{"formula": "alpha-arsenic triselenide", "case": "As-site Pb, 4e Wyckoff site, 3 Se neighbours, mean distance 2.43 Å", "xc": "r²SCAN+rVV10", "d_min(Pb–Se), q = +1 [Å]": 2.83, "displacement of Pb from the lattice site in charge state +1 [Å]": 0.70, "d_min(Pb–Se), q = -1 [Å]": 2.77, "displacement of Pb from the lattice site in charge state -1 [Å]": 0.42}
{"formula": "ordered Mg0.5Zn0.5Se", "sg": "P-4m2", "case": "Zn-site Pb, ordered alloy", "xc": "r²SCAN+rVV10", "d_min(Pb–Se), q = +2 [Å]": 2.64, "displacement of Pb from the lattice site in charge state +2 [Å]": 0.02}